DFT results

| Compound | Symmetry | Functional | Result |
|---|---|---|---|
| tetragonal Y2Ru5InB2 | P4/mbm | r2SCAN | field gradient Vzz (B) 0.26 ×10²¹ V/m²; field gradient's asymmetry (B) 0.74; quadrupole coupling size (B) 0.252 MHz; highest NQR line (B) 0.137 MHz |
| orthorhombic CsCdScO3 | Cmcm | r2SCAN | field gradient Vzz (Cs) 17.3 ×10²¹ V/m²; field gradient's asymmetry (Cs) 0.03; quadrupole coupling size (Cs) 1.43 MHz; highest NQR line (Cs) 0.307 MHz; field gradient Vzz (Cd) 2.47 ×10²¹ V/m²; field gradient's asymmetry (Cd) 0.85 |
| monoclinic C5H12ClNO2 | P21 | r2SCAN+rVV10 | field gradient Vzz (N) 2.01 ×10²¹ V/m²; field gradient's asymmetry (N) 0.08; quadrupole coupling size (N) 0.994 MHz; highest NQR line (N) 0.765 MHz; field gradient Vzz (Cl) 4.06 ×10²¹ V/m²; field gradient's asymmetry (Cl) 0.62 |
| triclinic MnFe3V2(PO4)6 | P1 | r2SCAN+U | field gradient Vzz (Mn) -8.64 ×10²¹ V/m²; field gradient's asymmetry (Mn) 0.22; quadrupole coupling size (Mn) 69.0 MHz; highest NQR line (Mn) 20.5 MHz |
| monoclinic C2H5ClN4 | P21/c | r2SCAN+rVV10 | field gradient Vzz (Cl) -1.76 ×10²¹ V/m²; field gradient's asymmetry (Cl) 0.87; quadrupole coupling size (Cl) 3.47 MHz; highest NQR line (Cl) 1.94 MHz |
| Ba2Au4Ga3Sn | P-4m2 | r2SCAN | field gradient Vzz (Ba) 2.15 ×10²¹ V/m²; field gradient's asymmetry (Ba) 0.37; quadrupole coupling size (Ba) 12.3 MHz; highest NQR line (Ba) 6.26 MHz; field gradient Vzz (Sn) -12.8 ×10²¹ V/m²; field gradient's asymmetry (Sn) 0.00 |
| ZrTa2N | P4/nmm | r2SCAN | field gradient Vzz (Zr) -7.30 ×10²¹ V/m²; field gradient's asymmetry (Zr) 0.00; quadrupole coupling size (Zr) 31.1 MHz; highest NQR line (Zr) 9.32 MHz; field gradient Vzz (N) -2.20 ×10²¹ V/m²; field gradient's asymmetry (N) 0.00 |
| orthorhombic CaScGe2 | Amm2 | r2SCAN | field gradient Vzz (Ca) -0.65 ×10²¹ V/m²; field gradient's asymmetry (Ca) 0.35; quadrupole coupling size (Ca) 0.644 MHz; highest NQR line (Ca) 0.136 MHz; field gradient Vzz (Sc) 0.85 ×10²¹ V/m²; field gradient's asymmetry (Sc) 0.28 |